Bi2FeLa6 (space group Fm-3m)
functional: r2SCAN+rVV10
remark: metallic, and in good metals electrons carry most of the heat
B/G: 2.78
P-wave velocity V_P: 2.81 km s⁻¹
v_t: 1.39 km s⁻¹
average elastic wave velocity v_m: 1.56 km s⁻¹
T_D: 148 K
amorphous limit of the lattice thermal conductivity: 0.32 W/(m K)

C4H7BrINS2 (space group Cc)
functional: r2SCAN+rVV10
B/G: 2.40
P-wave velocity V_P: 2.83 km s⁻¹
v_t: 1.47 km s⁻¹
average elastic wave velocity v_m: 1.64 km s⁻¹
T_D: 204 K
amorphous limit of the lattice thermal conductivity: 0.56 W/(m K)